Simulation summary

transition-state theory on r2SCAN+rVV10 run on amorphous SiO₂ surface with an OH density of 4.1 nm⁻², pivalic acid adsorbed, 1.45 nm² cell, gas at 10 Pa (remark: not checked against measurements; one patch of a glass that a learned potential made; the slab has a lower form) finished: log10 of the equilibrium fractional coverage by the intact molecule, ignoring reactions (250 °C) = -2.6
transition-state theory on ωB97M-V//r2SCAN+rVV10 run on amorphous HfO₂ substrate with 6.7 OH sites per square nanometer bearing the surface-bound MoCl₄ and Cl fragments of a dissociated MoCl₅ molecule, H2 adsorbed, 1.19 nm² cell, gas at 10 Pa (remark: not checked against measurements; one patch of a glass that a learned potential made) finished: log10 of the equilibrium fractional coverage by the intact molecule, ignoring reactions (250 °C) = -8.0
transition-state theory on rev-vdW-DF2//r2SCAN+rVV10 run on bare W(110), bis(cyclopentadienyl)cobalt adsorbed, 1.13 nm² cell, gas at 10 Pa (remark: this method missed its lab check on desorption; the adsorbed molecule has a nearly broken bond) finished: log10 of the equilibrium fractional coverage by the intact molecule, ignoring reactions (250 °C) = 0.0
transition-state theory on optB88-vdW//r2SCAN+rVV10 run on bare TiN(100), RuO4 adsorbed on a full inhibitor layer of trimethoxy(propyl)silane (bound by Si(nPr)(OMe)3 → SiC5H13O2* + CH3O*; 1.7 per nm²), 1.78 nm² cell, gas at 10 Pa (remark: not checked against measurements; with estimated vibrations) finished: log10 of the equilibrium fractional coverage by the intact molecule, ignoring reactions (250 °C) = 0.0
transition-state theory on r2SCAN+rVV10 run on bare copper(111), RuO4 adsorbed on a full inhibitor layer of trichloro(propyl)silane (bound by Si(nPr)Cl3 → SiC3H7Cl2* + Cl*; 2.0 per nm²), less one molecule per cell,, 1.48 nm² cell, gas at 10 Pa (remark: not checked against measurements; with estimated vibrations) finished: log10 of the equilibrium fractional coverage by the intact molecule, ignoring reactions (250 °C) = 0.0
transition-state theory on rev-vdW-DF2//r2SCAN+rVV10 run on amorphous TiO₂ surface with an OH density of 4.1 nm⁻², tricarbonyl(2,3-dimethylbutadiene)ruthenium adsorbed, 1.46 nm² cell, gas at 10 Pa (remark: not checked against measurements; one patch of a glass that a learned potential made) finished: log10 of the equilibrium fractional coverage by the intact molecule, ignoring reactions (250 °C) = -7.3
transition-state theory on r2SCAN+rVV10 run on amorphous Al₂O₃ surface with an OH density of 7.2 nm⁻², MoCl5 adsorbed on a full inhibitor layer of aniline (bound by aniline + OH* → C6H6N* + H2O; 4.5 per nm²), 1.11 nm² cell, gas at 10 Pa (remark: not checked against measurements; one patch of a glass that a learned potential made; the slab has a lower form; with estimated vibrations) finished: log10 of the equilibrium fractional coverage by the intact molecule, ignoring reactions (400 °C) = -8.7
transition-state theory on optB88-vdW//r2SCAN+rVV10 run on bare Ru(0001), tetrakis(ethylmethylamido)hafnium adsorbed on a full inhibitor layer of ethanol (bound by EtOH → C2H5O* + ½ H2; 5.7 per nm²), 1.57 nm² cell, gas at 10 Pa (remark: not checked against measurements; with estimated vibrations) finished: log10 of the equilibrium fractional coverage by the intact molecule, ignoring reactions (250 °C) = -8.4